Q: What does optB88-vdW//rev-vdW-DF2 give for the reaction SiH2CH3* → CH3* + SiH2* on Si/Ti-terminated C54-TiSi2(131) (axes a < b < c) (remark: not checked against measurements)?
A: The reaction energy at infinite separation of the adsorbed species is 0.14 eV.

Task: estimate the r²SCAN+rVV10//rev-vdW-DF2 result for the reaction Si2H6* → SiH3SiH2* + H* on Co/Si-terminated CoSi(100) precovered with 13.7 Si per nm² (1.17 nm² cell) (remark: not checked against measurements; the slab's lower magnetic state isn't used).
Answer: reaction energy at infinite separation of the adsorbed species -1.13 eV

Q: What does optB88-vdW//rev-vdW-DF2 give for H transfer from adsorbed CHNH2 to the Mo/Si-terminated tetragonal MoSi2(110) surface to give CNH2* and H* (remark: not checked against measurements)?
A: The reaction energy at infinite separation of the adsorbed species is -0.28 eV.

Task: estimate the rev-vdW-DF2//r²SCAN+rVV10 result for the etch step (*O)SiF3 + CF3(g) → *O• + SiF3(CF3)(g) (CF3• breaking the last Si-O back bond, from the Si side; once the site has reacted with 2 HF) on a-SiO2 surface, F surface density 4.1 nm⁻² (initial bond lengths at one Si site: Si–F 1.56, 1.57, 1.57 Å, Si–O 1.60 Å, cell area 1.45 nm²) (remark: not checked against measurements; one patch of a glass that a learned potential made; one site of one small amorphous model; other bonds change too; the surface is metastable, as it has a lower form).
Answer: ΔEr from isolated reactants to desorbed products 2.66 eV, E(adsorbed products) − E(separated reactants) 2.30 eV and energy change on desorption of the gaseous product 0.36 eV